HISS gives tetragonal BiLa₂O₂ (I4/mmm) an electronic density of states near the Fermi level (within about 0.4 eV) of 0.141 states/eV per atom.
r²SCAN gives Au substituting for Pd in tetragonal GaPdRh (I4mm) (1 out of 9) an electronic density of states near the Fermi level (within about 0.4 eV) of 0.583 states/eV per atom.
HSE predicts that orthorhombic Pd₁₆Ta₂Ti₉ (Fmm2) (dopants far apart) has an electronic density of states near the Fermi level (within about 0.4 eV) of 0.529 states/eV per atom.
HSE predicts that a neutral missing Ti atom (site 3 of 5) in trigonal C₂N₄NbTi₅ (P3m1) (48-atom supercell) has an electronic density of states near the Fermi level (within about 0.4 eV) of 0.257 states/eV per atom.
GGA-PBEsol gives monoclinic Cd₄S₃SnTe₂ (Cm) an electronic density of states near the Fermi level (within about 0.4 eV) of 0.190 states/eV per atom.
HISS gives a neutral Ru interstitial in YRuSi (P4/nmm) (24-atom cell) an electronic density of states near the Fermi level (within about 0.4 eV) of 0.420 states/eV per atom.
r²SCAN predicts that PtPd2Au (C2/m) has an electronic density of states near the Fermi level (within about 0.4 eV) of 1.209 states/eV per atom.
r²SCAN+rVV10 predicts that a neutral C interstitial in tetragonal GaGeLaPd₂ (P4/nmm) (30-atom supercell) has an electronic density of states near the Fermi level (within about 0.4 eV) of 0.560 states/eV per atom.
GGA-PBEsol gives Ag3Cu2InSn2 (Pm) an electronic density of states near the Fermi level (within about 0.4 eV) of 0.314 states/eV per atom.
r²SCAN predicts that a neutral missing Zn atom (next to 2 Ga and 1 Zn) in monoclinic Ba₃Ga₂Zn₄ (C2/m) (27-atom supercell) has an electronic density of states near the Fermi level (within about 0.4 eV) of 0.800 states/eV per atom.
r²SCAN+SOC gives trigonal C₂Hf₃MoSi₂ (P3m1) an electronic density of states near the Fermi level (within about 0.4 eV) of 0.287 states/eV per atom.
HSE gives a neutral Sc interstitial in tetragonal Al₄ScTi₂ (I4/mmm) (28-atom supercell) an electronic density of states near the Fermi level (within about 0.4 eV) of 0.533 states/eV per atom.
GGA-PBEsol gives neutral Al on the Ti site (site 2 of 3) in tetragonal Al₅CoTaTi₃ (P4mm) (40-atom supercell) an electronic density of states near the Fermi level (within about 0.4 eV) of 0.674 states/eV per atom.
vdW-DF2 gives trigonal Ca₂CuNi₃Si₂ (P3m1) an electronic density of states near the Fermi level (within about 0.4 eV) of 0.509 states/eV per atom.
HLE17 gives a neutral missing Ti atom in tetragonal Fe₃Ti₂Zr (P4/mmm) (54-atom supercell) (remark: doubtful) an electronic density of states near the Fermi level (within about 0.4 eV) of 0.573 states/eV per atom.
PBEsol+D3(BJ) gives a neutral Zn vacancy (site 1 of 3) in Mg3La2Zn3 (R3m) (32-atom cell) an electronic density of states near the Fermi level (within about 0.4 eV) of 0.497 states/eV per atom.
r²SCAN+D3(BJ) predicts that Se substituting for Br in monoclinic BrClTh (P2₁/m) (1 out of 8) has an electronic density of states near the Fermi level (within about 0.4 eV) of 0.440 states/eV per atom.
SOGGA11 predicts that P substituting for Se (next to 1 Mo and 2 Ti) in orthorhombic Mo₂NbSe₈Ti (Pmm2) (1 out of 16) has an electronic density of states near the Fermi level (within about 0.4 eV) of 0.474 states/eV per atom.
TM predicts that Au substituting for Pd in trigonal PdRh₂ (P-3m1) (1 out of 9) has an electronic density of states near the Fermi level (within about 0.4 eV) of 1.572 states/eV per atom.
HSE gives a neutral missing S atom (site 4 of 8) in trigonal NbS₈SnW₂ (P3m1) (36-atom supercell) an electronic density of states near the Fermi level (within about 0.4 eV) of 0.081 states/eV per atom.
r²SCAN+rVV10 predicts that Ga substituting for Sn (next to 6 S) in ZrSnS2Te2 (P3m1) (1 in 8) has an electronic density of states near the Fermi level (within about 0.4 eV) of 0.277 states/eV per atom.
GGA-PBEsol predicts that monoclinic Al₅Ni₂Ti₄ (P2/m) has an electronic density of states near the Fermi level (within about 0.4 eV) of 0.676 states/eV per atom, a Hill shear modulus of 76.18 GPa, a Young's modulus (Voigt–Reuss–Hill average) of 189.9 GPa, a maximum zone-centre vibrational frequency of the computational cell of 378.3 cm-1, an isotropic Poisson ratio (VRH) of 0.246 and a polycrystalline longitudinal sound velocity of 7.151 km/s.
BEEF-vdW predicts that Ti substituting for Co in Mn2CoGa (F-43m) (12.5% Ti) (remark: doubtful) has an electronic density of states near the Fermi level (within about 0.4 eV) of 0.898 states/eV per atom, a spin polarisation near the Fermi level of -25.73 %, a cell spin magnetic moment of 57.58 μB and a maximum spin magnetic moment on a single atom of 3.296 μB.
HSE predicts that tetragonal FeSi₂ (P4/mmm) has an electronic density of states near the Fermi level (within about 0.4 eV) of 0.284 states/eV per atom.